Calculated properties

According to PET-OMAD-S (machine-learned potential), Ti8Si2C3N (Cm) has a volume of 12.3 A^3/atom. According to r2SCAN+SOC, the (100) surface of Cs₅F₄Cl (C2/m) (12.5 Å film) (remark: doubtful: it includes the strain energy of another functional's geometry) has an E_surf of 0.20 J m⁻². According to DFT-r2SCAN, I_{S} (site 2 of 3) in Pb₈S₇Se (Cmmm) (1 in 14) has a lattice parameter along the a axis of 8.544 Å, a length of lattice vector b of 24.18 Å, a c lattice constant of 4.293 Å, an avg. dopant–NN distance (6 neighbors) of 3.262 Å and a ΔV_atom/V_atom of 2.640 %. At the r2SCAN+D3(BJ)-ATM level, Mg substituting for Tl in HgTl2SnI4 (C2/m) (25% Mg) (remark: doubtful: the cells may differ in a second way, such as a distortion that only some of them made, so their differences needn't come from the stated change) shows a total magnetic moment per cell of 1 Bohr magnetons and a highest spin magnetic moment among all atomic sites of 0.338 Bohr magnetons. According to SCAN+rVV10, the (110) surface of Mg2ZrTi (P4mm) (8.4 Å film) has a N(E) within ~0.2 eV of EF of 1.048 states/eV per atom. At the DFT-PBEsol level, the (11-20) surface of Nb2WCN2 (P-6m2) (7.3 Å film) shows an E_surf of 3.04 J m⁻². At the PET-OMAD-S (machine-learned potential) level, the (112̄0) surface of Mg₄IrPtIn₂ (P6̄m2) (4.6 Å film) shows an E_surf of 0.90 J m⁻². At the r2SCAN+D4 level, Ag substituting for Zn in Hg4ZnSe5 (I-4m2) (1 in 5) (remark: doubtful) shows a total magnetic moment per cell of 0.001 Bohr magnetons and a highest spin magnetic moment among all atomic sites of 0.000 Bohr magnetons. At the DFT-HSE06 level, Y4N2STe2 (C2/m) shows an enthalpy of formation of -1.90 eV atom⁻¹. According to rVV10+U, a sheet of NpSeO5 (P21/m) (2 layers) has a net magnetic moment μ of 0.14 Bohr magnetons per atom. At the DFT (LDA) level, Ta₂GaC (R3m) shows a N(E) within ~0.4 eV of EF of 0.321 states/eV per atom. At the r2SCAN-L level, neutral V_{K} (10-fold site) in K₄W₂OCl₁₀ (I4/mmm) (34-atom cell) shows a N(E) within ~0.4 eV of EF of 0.635 states/eV per atom. According to MACE-MPA-0 (machine-learned potential), Sc2Pd8Zn2InGa3 (Immm) (remark: doubtful: it relaxed to a cell whose proportions differ from the given one's by over 8%) has an enthalpy of formation of -0.68 eV atom⁻¹. At the DFT-r2SCAN level, neutral Cu_{Cr} in Cu₄CrSe₄ (I4̄2m) (36-atom cell, from the pure elements) shows an energy of formation of 0.99 eV. According to r2SCAN+SOC, MgSc₂TaN₄ (P2/m) has a N(E) within ~0.4 eV of EF of 0.152 states/eV per atom. According to MVS, an isolated sheet of WMoS₄ (Cm) (2 layers) (remark: doubtful) has an ionization potential of 5.73 eV. According to MACE-MPA-0 (machine-learned potential), Ba4Hg2As3P (Cm) has a bulk elastic modulus of 33 GPa. According to DFT-PBEsol, a neutral Sc vacancy (next to 2 Al, 6 Mg and 6 Sc) in Mg5Sc6Al (Cmmm) (36-atom cell) has a N(E) within ~0.4 eV of EF of 1.015 states/eV per atom. At the DFT-r2SCAN level, the (101̄0) surface of Zr₃PtNi₂Zn₃ (P6̄2m) (18.0 Å film) shows a N(E) within ~0.2 eV of EF of 0.712 states/eV per atom. At the DFT-r2SCAN level, the (010) surface of MgY2HfO6 (P21/c) (8.5 Å film) shows a computed bandgap energy of 3.66 eV. At the DFT-HSE06 level, Sc3AlAs4S16 (I-4) shows a volume of 26.8 A^3/atom. At the DD-RSH-CAM level, V substituting for Sn in Ruddlesden-Popper Ba2SnO4 (I4/mmm) (1 in 5) shows a computed widest band gap in the vicinity of the Fermi level of 5.905 eV, a computed E_LUMO − E_HOMO of 5.905 eV, a total magnetic moment per cell of 1 Bohr magnetons and a highest spin magnetic moment among all atomic sites of 0.890 Bohr magnetons. At the r2SCAN+SOC level, In₄P₂AsSb (Amm2) (remark: doubtful: it includes the strain energy of another functional's geometry) shows an enthalpy of formation of -0.31 eV atom⁻¹. According to HSE06+D3(BJ), Nb₂TeSe₅ (Pm) has a computed bandgap energy of 0.00 eV.